DFT results

Within r2SCAN+rVV10, AgS4 in C2/m is found to have a wavelength of the reflectance dip of 720 nm and a reflectivity at the dip of 19 %.
AuLa2Sb4 in P-4m2, tetragonal was studied in r2SCAN+rVV10, where its wavelength of the reflectance dip equals 600 nm and its reflectivity at the dip equals 40 %.
Hf4CN3 in Pm-3m, cubic was studied in DFT (r2SCAN), where its wavelength of the reflectance dip equals 410 nm and its reflectivity at the dip equals 11 %.
ZnPt2RhSc4 in R-3m, rhombohedral was studied in DFT (r2SCAN), where its wavelength of the reflectance dip equals 430 nm and its reflectivity at the dip equals 26 %.